Calculated properties

Calculations on cubic Pt$_{7}$Sb [Fm-3m] with PBEsol yield a formation energy per atom of -0.10 eV per atom.
Calculations on Ni3SnIn2 [P-6m2] with r2SCAN yield a formation energy per atom of -0.24 eV per atom.